Simulation summary

| crystal | space group | system | theory | result |
|---|---|---|---|---|
| PdTeO3 | P2_1/m | +1% biaxial strain in (001), no Poisson relaxation | r²SCAN+rVV10 | E(ε) − E(0) 0.819 meV atom⁻¹; direction-averaged in-plane stress σip (positive for tension) 0.846 GPa |
| SnO | Pmn21 | +1% biaxial strain in the (001) plane | r²SCAN+rVV10 | E(ε) − E(0) 0.615 meV atom⁻¹; direction-averaged in-plane stress σip (positive for tension) 0.518 GPa |
| Ga9NAs8 | P31m | +1.6% biaxial strain in the (10-10) plane | r2SCAN meta-GGA | E(ε) − E(0) 5.443 meV atom⁻¹; direction-averaged in-plane stress σip (positive for tension) 2.582 GPa |
| Ga2BP3 | Cmc2_1 | ε_[010] = +1.5%, uniaxial | DFT (PBEsol) | E(ε) − E(0) 2.260 meV atom⁻¹; σ (uniaxial, tension positive) 2.874 GPa |
| barium strontium lead selenide (Ba2SrPbSe4) | P2/m | +2.25% biaxial strain parallel to (001) | r2SCAN meta-GGA | E(ε) − E(0) 6.753 meV atom⁻¹; direction-averaged in-plane stress σip (positive for tension) 1.413 GPa |
| ZrAuGa intermetallic | F-43m | ε_[001] = +0.75%, uniaxial | SevenNet-l3i5 (machine-learned potential) | E(ε) − E(0) 0.248 meV atom⁻¹; σ (uniaxial, tension positive) 0.500 GPa |
| zinc-blende BeS | F-43m | -1% biaxial strain in the (111) plane | r2SCAN meta-GGA | E(ε) − E(0) 2.276 meV atom⁻¹; direction-averaged in-plane stress σip (positive for tension) -2.459 GPa |
| H4SnP2F2 | C2/m | -2% biaxial strain in the (001) plane | r²SCAN+D3(BJ) | E(ε) − E(0) 2.401 meV atom⁻¹; direction-averaged in-plane stress σip (positive for tension) -1.391 GPa |